Calculated properties

Cd5OS4 in I-4m2, Co on Cd's site, site 4e at 0 0 0.22; r2SCAN with HSE06 band edges (remark: further charges may be stable); no-phonon line energy for hole trapping by the defect in charge state 0 0.96 eV; lattice relaxation energy for hole capture by the 0 charge state 0.47 eV; average phonon energy for hole capture in charge state 0 41 meV; lower bound on the Huang–Rhys factor S for hole capture in charge state 0 11.5; classical activation energy for non-radiative capture of a hole by the defect with charge 0 0.12 eV; luminescence peak if a centre of charge 0 captures a hole radiatively 0.48 eV
cubic ordered GaSb0.25As0.75 in No. 215, neutral Sb monovacancy, antimony chemical potential at its upper limit; r2SCAN+rVV10; formation energy E_f 3.22 eV
rhombohedral CaMgSe2 in No. 166, Pr replacing Ca; r2SCAN with HSE06 band edges (remark: further charges may be stable); spectral width of the emission at T = 300 K (h⁺ capture, initial q = 0) 0.33 eV
(112) tetragonal BaPtSn2Zn surface in No. 129, Pt termination above Sn; r²SCAN; outward displacement of the outermost Pt atoms relative to the slab centre -0.45 Å
(101) B11 AgZr surface in No. 129, a half layer of Zr termination above Zr and, on the other side, a half layer of Zr termination above Ag; r²SCAN; average surface energy of the two slab faces 1.78 J/m2; mean surface stress (fxx + fyy)/2 (tension positive) 1.8 N/m
ScWN3 in P21/m, (001) surface, ending in N over W, from the bulk band edges; r²SCAN; ionisation energy 6.25 eV
rhombohedral SnS2 (tin disulfide) in No. 166, Nb replacing Sn, 6c lattice site at (0, 0, 0.44) in reduced coordinates; r2SCAN+rVV10 with HSE06 band edges; spectral width of the emission at T = 300 K (h⁺ capture, initial q = 0) 0.31 eV
tetragonal BaSnF4 (barium tetrafluorostannate) in No. 129, F monovacancy, 2c lattice site at (0.25, 0.25, 0.81) in reduced coordinates; HSE06; trap level Et − Ev (1+/0) 3.65 eV; trap depth Ec − Et (1+/0) 0.76 eV; trap level Et − Ev (0/1-) 4.34 eV; trap depth Ec − Et (0/1-) 0.07 eV
karrooite (MgTi2O5) in Cmcm, (001) surface, ending in O over TiO, from the bulk band edges; r²SCAN; ionisation energy 7.36 eV
(0001) rhombohedral Bi4SSe2 surface in No. 166, Se termination above Bi and, on the other side, Bi termination above Bi; r2SCAN+rVV10; average surface energy of the two slab faces 0.20 J/m2; cleavage energy per unit area 25.3 meV/Å²; mean surface stress (fxx + fyy)/2 (tension positive) 0.7 N/m
monoclinic C7H7ClCoN2O4 in No. 15; r2SCAN+rVV10; monolayer thickness between outermost atomic centers 9.98 Å; bulk interlayer spacing 8.12 Å; minimum interatomic separation between neighbouring layers 2.31 Å
monoclinic Au2F8Li in No. 12; r2SCAN+rVV10; monolayer thickness between outermost atomic centers 2.82 Å; bulk interlayer spacing 4.82 Å; minimum interatomic separation between neighbouring layers 2.57 Å
ThGeSe in I4/mmm, (101) surface, ending in Ge over Se; r²SCAN; WF 4.83 eV
monoclinic Ni3PdSi4 in No. 11, As as a dilute alloying solute; r²SCAN (remark: it replaces Si; with a chemical potential of -0.1 eV for the replaced atom); solution energy relative to the elemental solute 0.56 eV
NdB3O6 in C2/c, interstitial H; HSE06 (remark: 4f levels left out); trap level Et − Ev (1+/1-) 3.65 eV; trap depth Ec − Et (1+/1-) 3.73 eV
monoclinic Al2As4Ca3 in No. 15, Al-on-Ca antisite defect, crystallographic site 4e, x/a = 0, y/b = 0.1, z/c = 0.25; r2SCAN with HSE06 band edges; no-phonon line energy for hole trapping by the defect in charge state 0 0.89 eV; lattice relaxation energy for hole capture by the 0 charge state 0.30 eV; average phonon energy for hole capture in charge state 0 24 meV; lower bound on the Huang–Rhys factor S for hole capture in charge state 0 12.9; classical activation energy for non-radiative capture of a hole by the defect with charge 0 0.29 eV; luminescence peak if a centre of charge 0 captures a hole radiatively 0.59 eV
rhombohedral Mn4O8Zn in No. 166; r²SCAN; formation energy -1.90 eV/atom
triclinic Sr(ClO4)2·4H2O in No. 2; r2SCAN+rVV10; formation energy -0.94 eV/atom; vs lab value: Sr(ClO4)2(H2O)4 (phase not stated): formation enthalpy -1962.3 kJ/mol (298 K)
Sr1.5Ba1.5GeO in No. 62, disordered solid solution; r2SCAN+rVV10; V/N 28.0 Å3/atom
Ca3MgSi2O8 in P21/c, (001) surface, ending in O (out of CaO2) over CaO (out of CaO2), Si, SiO2, Ca, CaO3, O, Mg, Mg, O, CaO3, Ca, SiO2, Si, CaO2, CaO2 and Si; r²SCAN; offset of occupied surface levels above the VB edge 0.15 eV; empty surface state depth below EC 1.00 eV; scalar surface stress ½ Tr f (positive if tensile) 1.3 N/m
(010) monoclinic F2OSn2 surface in No. 12, Sn termination above 2 F, from the bulk band edges; HSE06; ionisation energy 5.86 eV
Pb0.257Ba0.743Te in Fm-3m, random alloy; r2SCAN+rVV10; formation energy -1.67 eV/atom
(0001) hexagonal BCo6Si2 surface in No. 189, a half layer of Co3B termination above Co3Si2; r²SCAN; WF 4.33 eV
triclinic Bi2La4O9 in No. 1, La monovacancy, Wyck. 1a, frac. coords. 0.05 0.68 0.36; r2SCAN with HSE06 band edges (remark: further charges may be stable); zero-phonon line for electron capture in charge state 0 2.16 eV; Franck–Condon shift for electron capture at charge 0 1.18 eV; mean phonon energy Eph for capture of an electron by the 0 charge state 69 meV; classical NMP barrier (e⁻ capture, initial charge state 0) 0.20 eV; peak photon energy emitted if electron capture by the 0 charge state is radiative 0.98 eV; emission bandwidth at 300 K for electron capture by a center of charge 0 0.72 eV
alpha-quartz silica in No. 154, vacancy–Li complex (V_Si–Li_i); r²SCAN (remark: v_Si(-3) may not be converged); binding energy Eb for V_Si′′′ + Li_i• -> (V_Si–Li_i)′′ (positive if bound) 5.20 eV
triclinic Ba2O9P2Te in No. 2, C replacing O, Wyckoff site 2i, x = 0.47, y = 0.7, z = 0.81; r2SCAN with HSE06 band edges; trap level Et − Ev (1+/1-) 2.74 eV; trap depth Ec − Et (1+/1-) 2.42 eV; trap level Et − Ev (1-/2-) 3.23 eV; trap depth Ec − Et (1-/2-) 1.93 eV
(211) tetragonal La5Sn3 surface in No. 140, La termination above La and La; r²SCAN; atom-projected moment m of the La atoms closest to the surface 0.42 μ_B
(100) tetragonal Cu4O3 surface in No. 141, a half layer of Cu termination above Cu2O3, from the bulk band edges; r²SCAN; CBM depth below vacuum 4.81 eV
rock-salt strontium oxide, O self-interstitial; r2SCAN with HSE06 band edges; trap level Et − Ev (0/2-) 3.12 eV; trap depth Ec − Et (0/2-) 1.68 eV
mazorite (barium orthophosphate), H interstitial defect; HSE06; trap level Et − Ev (1+/1-) 4.82 eV; trap depth Ec − Et (1+/1-) 2.18 eV
(001) monoclinic lanthanum disulfide surface, LaS termination above S, from the bulk band edges; r²SCAN; ionisation energy 4.38 eV
orthorhombic Ca5Ga2Sb6 in No. 55, Te replacing Sb, Wyckoff position 4h (0.16, 0.09, 0.5), at the chemical potential limit most favourable to the defect; r2SCAN+rVV10 with HSE06 band edges; midgap formation energy 0.81 eV